Ni₂Al₃ (space group P3̄m1), vacancy-mediated migration of tin, on the Al sublattice, in a pair with one Al vacancy | RPBE on r2SCAN geometries (remark: not checked against measurements; the host rearranges differently round the pair and the lone vacancy; in the lowest pair an atom of Ni has filled the Al vacancy and left its own site empty) | solute–vacancy binding energy (positive = attractive): 0.51 eV
TiB₂ (space group P6/mmm), vacancy-mediated migration of zinc, on the Ti sublattice, in a pair with one Ti vacancy | PBEsol on r2SCAN geometries (remark: not checked against measurements; may not be converged with the cell's size) | solute–vacancy binding energy (positive = attractive): -0.05 eV
AuAl2 (space group Fm-3m), K migration by the vacancy mechanism, on Al's site, paired with a vacancy of Al | PBEsol on r2SCAN geometries (remark: not checked against measurements; may not be converged with the cell's size) | solute–vacancy binding energy (positive = attractive): 1.34 eV
Mo₂C (space group Pbcn), vacancy-mediated migration of tantalum, replacing molybdenum, paired with a molybdenum vacancy, with a < c < b | RPBE on r2SCAN geometries (remark: not checked against measurements) | solute–vacancy binding energy (positive = attractive): 0.02 eV
ZrB2 (space group P6/mmm), Nb migration by the vacancy mechanism, on Zr's site, paired with a vacancy of Zr | RPBE on r2SCAN geometries (remark: not checked against measurements; may not be converged with the cell's size) | solute–vacancy binding energy (positive = attractive): 0.33 eV
Ru2Al3 (space group I4/mmm), Ir migration by the vacancy mechanism, on Ru's site, paired with a vacancy of Ru | optB86b-vdW on r2SCAN geometries (remark: not checked against measurements) | solute–vacancy binding energy (positive = attractive): 0.08 eV
PtAl2 (space group Fm-3m), Cu migration by the vacancy mechanism, on Al's site, paired with a vacancy of Al | optB86b-vdW on r2SCAN geometries (remark: not checked against measurements) | solute–vacancy binding energy (positive = attractive): -0.01 eV
TiSi₂ (space group Cmcm), vacancy-mediated migration of rhenium, replacing titanium, paired with a titanium vacancy, with a < c < b | RPBE on r2SCAN geometries (remark: not checked against measurements) | solute–vacancy binding energy (positive = attractive): 0.31 eV
ZrN (space group Fm3̄m), vacancy-mediated migration of bismuth, on the Zr sublattice, in a pair with one Zr vacancy | optB86b-vdW on r2SCAN geometries (remark: not checked against measurements) | solute–vacancy binding energy (positive = attractive): 0.30 eV
Ni3Si (space group Pm-3m), Ta migration by the vacancy mechanism, on Ni's site, paired with a vacancy of Ni | RPBE on r2SCAN geometries (remark: not checked against measurements) | solute–vacancy binding energy (positive = attractive): 0.26 eV
Ta₂C (space group P3̄m1), vacancy-mediated migration of palladium, on the Ta sublattice, in a pair with one Ta vacancy | RPBE on r2SCAN geometries (remark: not checked against measurements) | solute–vacancy binding energy (positive = attractive): 0.81 eV
TiSi (space group Pnma), vacancy-mediated migration of osmium, on the Ti site, paired with a V_Ti, axes b < c < a | optB86b-vdW on r2SCAN geometries (remark: not checked against measurements) | solute–vacancy binding energy (positive = attractive): 0.52 eV
NbSi₂ (space group P6₂22), vacancy-mediated migration of rhodium, on the Si sublattice, in a pair with one Si vacancy | RPBE on r2SCAN geometries (remark: not checked against measurements) | solute–vacancy binding energy (positive = attractive): 0.60 eV
IrAl (space group Pm3̄m), vacancy-mediated migration of titanium, on the Al sublattice, in a pair with one Al vacancy | DFT (r2SCAN) (remark: not checked against measurements; the ideal crystal is unstable in this method) | solute–vacancy binding energy (positive = attractive): 0.15 eV
MoN (space group Pnma), Pt migration by the vacancy mechanism, on Mo's site, paired with a vacancy of Mo, axes b < c < a | optB86b-vdW on r2SCAN geometries (remark: not checked against measurements; the perfect host can distort, which makes this less sure; a structure wasn't relaxed in its final electronic state) | solute–vacancy binding energy (positive = attractive): 0.67 eV
Pd₂Si (space group P6̄2m), vacancy-mediated migration of tungsten, on the Pd sublattice, in a pair with one Pd vacancy | RPBE on r2SCAN geometries (remark: not checked against measurements) | solute–vacancy binding energy (positive = attractive): 0.14 eV
ZrC (space group Fm3̄m), vacancy-mediated migration of chromium, on the Zr sublattice, in a pair with one Zr vacancy | PBEsol on r2SCAN geometries (remark: not checked against measurements) | solute–vacancy binding energy (positive = attractive): 2.15 eV
NbC (space group Fm3̄m), vacancy-mediated migration of platinum, on the Nb sublattice, in a pair with one Nb vacancy | PBEsol on r2SCAN geometries (remark: not checked against measurements; the ideal crystal is unstable in this method) | solute–vacancy binding energy (positive = attractive): 0.35 eV
NbAl₃ (space group I4/mmm), vacancy-mediated migration of copper, on the Al sublattice, in a pair with one Al vacancy | PBEsol on r2SCAN geometries (remark: not checked against measurements) | solute–vacancy binding energy (positive = attractive): -0.16 eV
NbB₂ (space group P6/mmm), vacancy-mediated migration of chromium, on the Nb sublattice, in a pair with one Nb vacancy | RPBE on r2SCAN geometries (remark: not checked against measurements) | solute–vacancy binding energy (positive = attractive): -0.01 eV
RuAl (space group Pm3̄m), vacancy-mediated migration of zirconium, on the Al sublattice, in a pair with one Al vacancy | DFT (r2SCAN) (remark: not checked against measurements; a structure wasn't relaxed in its final electronic state; the vacancy wasn't relaxed in its final electronic state; in the lowest pair an atom of Ru has filled the Al vacancy and left its own site empty) | solute–vacancy binding energy (positive = attractive): 0.11 eV
OsAl (space group Pm-3m), Be migration by the vacancy mechanism, on Al's site, paired with a vacancy of Al | PBEsol on r2SCAN geometries (remark: not checked against measurements; in the lowest pair an atom of Os has filled the Al vacancy and left its own site empty) | solute–vacancy binding energy (positive = attractive): 0.02 eV
Ta₂AlC (space group P6₃/mmc), vacancy-mediated migration of yttrium, starting from Y_Al + V_Al, lowest-energy pair with Y moved to the Ta site | DFT (r2SCAN) (remark: not checked against measurements; the host rearranges differently round the pair and the lone vacancy) | solute–vacancy binding energy (positive = attractive): 0.47 eV
ScAl (space group Pm-3m), Zr migration by the vacancy mechanism, on Sc's site, paired with a vacancy of Sc | DFT (r2SCAN) (remark: not checked against measurements) | solute–vacancy binding energy (positive = attractive): 0.09 eV